Calculated properties

| crystal | symmetry | case | functional | mean clamped-ion dielectric constant | isotropically averaged refractive index n(λ → ∞) |
|---|---|---|---|---|---|
| ordered Mg0.5Zn0.5O | No. 156 | +3% biaxial strain in the (0001) plane | r2SCAN | 3.539 | 1.881 |